Calculated properties

According to r2SCAN with spin-orbit coupling, Zr3Rh2IrBi3 in Imm2, no. 44 has a valley splitting Δv of the valence band edge at the r²SCAN level of 0.000 meV.
According to r2SCAN+rVV10, Rb2CoTe2 in Ibam, no. 72 has a theoretical density of 4.33 g/cm3, an energy relative to the most stable decomposition products of 32 meV atom⁻¹ and a cohesive energy of 3.13 eV atom⁻¹.